Computed values

With rev-vdW-DF2, we obtain for the reaction CH3CH2I* → C2H5* + I* on Mo(110) precovered with 2.3 acac per nm² (1.75 nm² cell, acac: acetylacetonate) (remark: this method missed its lab check on clean surfaces' barriers; the layer has a lower arrangement that the search missed; any barrier to entering the layer is left out) a transition-state energy referenced to the vapour-phase reactant of -0.29 eV.

With RPBE//rev-vdW-DF2, we obtain for the reaction Al(C₂H₅)₃* → Al(C₂H₅)₂* + C₂H₅* on the Al termination of θ-CuAl₂(001) precovered by hfac at 1.1 per nm² (1.83 nm² cell, hfac: hexafluoroacetylacetonate) (remark: the surface itself rearranges) a transition-state energy referenced to the vapour-phase reactant of 0.55 eV.

With RPBE//rev-vdW-DF2, we obtain for decomposition of W(CH₃)₆* to W(CH₃)₅* + CH₃* on t-WSi₂(112) with Si termination and a precoverage of 7.2 H/nm² (slab area 1.24 × 10⁻¹⁴ cm² per cell) (remark: any barrier to entering the layer is left out) a transition-state energy referenced to the vapour-phase reactant of 1.17 eV.

With rev-vdW-DF2, we obtain for HCOOH* → COOH* + H* on Ru(10-15) precovered with 8.9 O/nm² (slab area 1.35 × 10⁻¹⁴ cm² per cell) (remark: this method missed its lab check on clean surfaces' barriers; the layer rearranges into a higher form than its reference, and a lower one may exist; the search may have missed a lower arrangement of the layer; any barrier to entering the layer is left out) a transition-state energy referenced to the vapour-phase reactant of 0.02 eV.

With rev-vdW-DF2, we obtain for HCHO* → CH₂* + O* on Ir(111) precovered with 2.9 PF₃/nm² (slab area 1.03 × 10⁻¹⁴ cm² per cell) (remark: this method missed its lab check on clean surfaces' barriers; any barrier to entering the layer is left out) a transition-state energy referenced to the vapour-phase reactant of -0.04 eV.

With r2SCAN+rVV10//rev-vdW-DF2, we obtain for the reaction Pt(CH3)2(CO)2* → Pt(CH3)2(CO)* + CO* on Si-terminated PtSi(011) (axes b < a < c) precovered with 5.7 Cl per nm² (slab area 1.58 × 10⁻¹⁴ cm² per cell) (remark: the same calculation in rev-vdW-DF2 missed its lab check on clean surfaces' barriers) a transition-state energy referenced to the vapour-phase reactant of 0.83 eV.

Calculations on the reaction Ni(acac)2* → Ni(acac)* + acac* on Al/Ni-terminated NiAl(110) precovered with 3.0 C2H5 per nm² (1.64 nm² cell, acac: acetylacetonate) with RPBE//rev-vdW-DF2 (remark: the path may rise further; only an estimate, as no saddle converged) yield a transition-state energy referenced to the vapour-phase reactant of 1.18 eV.

With RPBE//rev-vdW-DF2, we obtain for Si₂H₆ decomposition (Si₂H₆* → 2 SiH₃*) on Si-terminated tetragonal MoSi₂(112) predosed with 19.4 Mo per nm² (slab area 1.24 × 10⁻¹⁴ cm² per cell) (remark: the surface itself rearranges; the layer rearranges into a lower form than its reference; the path may rise further; only an estimate, as no saddle converged; further bonds break past the saddle) a transition-state energy referenced to the vapour-phase reactant of -2.30 eV.

With rev-vdW-DF2, we obtain for the reaction O2* → 2 O* on Si-terminated Mo3Si(110) precovered with 17.0 O per nm² (1.35 nm² cell) (remark: this method missed its lab check on clean surfaces' barriers; the layer has a lower arrangement that the search missed; the surface itself rearranges; counts from the reactant's rearranged layer; the search may have missed a lower arrangement of the layer; may include a further rebuilding of the surface; any barrier to entering the layer is left out) a transition-state energy referenced to the vapour-phase reactant of -2.51 eV.

With rev-vdW-DF2, we obtain for the reaction SiH3N(CH3)2* → N(CH3)2* + SiH3* on Si-terminated C54-TiSi2(111) precovered with 8.8 Br per nm² (1.36 nm² cell) (remark: this method missed its lab check on clean surfaces' barriers; the layer has a lower arrangement that the search missed; the surface itself rearranges; the layer rearranges into a higher form than its reference, and a lower one may exist; the search may have missed a lower arrangement of the layer; may include a further rebuilding of the surface; the layer is metastable; only an estimate, as no saddle converged) a transition-state energy referenced to the vapour-phase reactant of 1.54 eV.

Calculations on the reaction Rh(EtCp)(chd)* → Rh(cyclo[C(CHCH3)CHCHCHCH])(chd)* + H* on Rh(111) precovered with 7.6 CO per nm² (1.57 nm² cell, chd: 1,3-cyclohexadiene) with rev-vdW-DF2 (remark: this method missed its lab check on clean surfaces' barriers; any barrier to entering the layer is left out) yield a transition-state energy referenced to the vapour-phase reactant of -1.68 eV.

Calculations on the Al(CH₃)₂Cl* → Al(CH₃)₂* + Cl* step on RuAl(100) with Al termination and 2.5 EtCp per nm² preadsorbed (slab area 1.61 × 10⁻¹⁴ cm² per cell) with rev-vdW-DF2 (remark: this method missed its lab check on clean surfaces' barriers; the saddle has no imaginary mode on a rigid slab; the layer rearranges into a higher form than its reference, and a lower one may exist; the search may have missed a lower arrangement of the layer; any barrier to entering the layer is left out) yield a transition-state energy referenced to the vapour-phase reactant of -0.46 eV.

Calculations on the reaction Si2H6* → SiH3SiH2* + H* on Co/Si-terminated CoSi(100) precovered with 3.2 Me-amd per nm² (1.56 nm² cell, Me-amd: N,N'-dimethylacetamidinate) with r2SCAN+rVV10//rev-vdW-DF2 (remark: the same calculation in rev-vdW-DF2 missed its lab check on clean surfaces' barriers; the layer has a lower arrangement that the search missed; the slab's lower magnetic state isn't used) yield a transition-state energy referenced to the vapour-phase reactant of -1.25 eV.

With r2SCAN+rVV10//rev-vdW-DF2, we obtain for the dissociation of adsorbed SiH₃CH₃ into adsorbed SiH₂CH₃ and H on the Ta-covered, Si-terminated TaSi₂(10-12) surface (17.7 Ta nm⁻²) (slab area 1.53 × 10⁻¹⁴ cm² per cell) (remark: the same calculation in rev-vdW-DF2 missed its lab check on clean surfaces' barriers; the layer has a lower arrangement that the search missed; further bonds break past the saddle) a transition-state energy referenced to the vapour-phase reactant of -2.97 eV and a ΔE_a,app (covered − clean), with gas-phase reference states of -2.13 eV.